DFT results

MgCdSTe in R3m
functional: PET-OMAD-S (machine-learned potential)
formation energy from the elements: -0.79 eV/atom

LaRuIrGa2 in I-4m2
functional: HSE06 hybrid DFT
cell volume per atom: 18.8 Å3/atom

Sc2NbZn in P4/mmm, -1.2% biaxial strain in the (100) plane
functional: DFT (PBEsol)
remark: without LO-TO splitting
highest phonon wavenumber at q = 0 (without LO–TO splitting): 235 cm⁻¹

B2 ruthenium monoaluminide in Pm-3m, No. 221
functional: GW (G0W0 from PBEsol)
DOS within ~0.2 eV of E_F: 0.769 states/eV per atom
average v_F: 5.799 10⁵ m/s

Ba2Sr3Pd in Immm, No. 71, ε_biax = -0.8% in the (001) plane
functional: DFT (PBEsol)
calculated electronic band gap: 0.00 eV

CuMn2InS4 in I-42m, No. 121
functional: HSE06 hybrid DFT
remark: without LO-TO splitting
highest phonon wavenumber at q = 0 (without LO–TO splitting): 317 cm⁻¹

Ca2TaNbO7 in Cm
functional: r2SCAN+D3(BJ)
harmonic average of the effective mass of holes over crystal directions: 1.845 mₑ
highest phonon frequency at q = 0 for the cell used in the calculation: 899.1 cm⁻¹
alloy formation enthalpy from the C2/m parent compounds Ca2Nb2O7 and Ca2Ta2O7: 0.012 meV/atom

Sn4SiGe3 in R3m
functional: r2SCAN meta-GGA
softest optical mode frequency at q = 0 (negative if unstable): 33.48 cm⁻¹

Cs2LaLuS4 in P-3m1
functional: r2SCAN+D3(BJ)-ATM
static dielectric constant ε_0: 11.9

BaLaMnO4 in I4mm
functional: r2SCAN meta-GGA
formation energy from the elements: -2.95 eV/atom

La2Pd2PSbO2 in P4mm, No. 99
functional: DFT (PBEsol)
compression modulus: 87 GPa

BaYAgS2Se in Cmcm, No. 63
functional: DFT (PBEsol)
cell volume per atom: 24.6 Å3/atom

Al2TeSe4 in I4/m, No. 87, ε_[110] = -1%, uniaxial
functional: PBEsol+D3(BJ)
E_strained − E_unstrained: 0.454 meV/atom
uniaxial stress σ (positive in tension): -0.602 GPa

Ca2Ge2TeSe3 in Pm, No. 6
functional: DFT (PBEsol)
harmonic average of the effective mass of holes over crystal directions: 0.500 mₑ
shear modulus (VRH average): 33.23 GPa
polycrystalline Young's modulus (Hill): 82.51 GPa
highest phonon frequency at q = 0 for the cell used in the calculation: 229.1 cm⁻¹
alloy formation enthalpy from the R-3m parent compounds CaGeTe2 and CaGeSe2: 15.44 meV/atom
ν (Hill average): 0.241

CdZnAl3InO8 in Cm
functional: optPBE-vdW
cell volume per atom: 11.3 Å3/atom

BaSrCdF6 in Imm2, No. 44
functional: r2SCAN meta-GGA
remark: without LO-TO splitting
highest phonon wavenumber at q = 0 (without LO–TO splitting): 358 cm⁻¹